Formula; Case; Method; Remark; Valence band maximum at the Γ point with respect to the top-surface vacuum level [eV]; Fraction of the VBM state localized on layer 1 from the bottom [%]; Fraction of the VBM state localized on layer 2 from the bottom [%]; M-valley conduction band edge E_c relative to the vacuum level on the upper side [eV]; Fraction of the CBM state localized on layer 1 from the bottom [%]; Fraction of the CBM state localized on layer 2 from the bottom [%]
ZrSSe (S/Zr/Se, bottom to top) atop monolayer SnS2, AbC AcB stacking; sites lettered from the bottom, anions in capitals, strained to a common lattice; rev-vdW-DF2 with spin-orbit coupling; not checked against measurements; -5.850; 0.00; 100; -5.551; 53; 47